DFT results

r2SCAN predicts that interstitial Cd (Cdᵢ) diffusion in AlNTi₂ [No. 194] has a magnetic moment of Cd at the transition state of 0 Bohr magnetons, a relaxation volume at the saddle point of 18.0 Å^3, a minimum Cd-Al distance at the transition state of 2.35 angstrom and a minimum Cd-Ti distance at the transition state of 2.74 angstrom.